Computed values

| crystal | space group | functional | mean distance from the Al site to its 3 nearest neighbours [Å] |
|---|---|---|---|
| Ba2SrAl2O6 | C2/m | r2SCAN | 1.699 |